Calculated properties

Crystal & Space group & Case & Functional & Remark & Average electron effective mass [m_e] \\
\hline
Zr2GeSiO8 & I-4 & -1% [100] uniaxial strain & LDA & doubtful & 1.63 \\
AlPSe4 & I222 & - & r2SCAN+D3(BJ) & - & 0.73 \\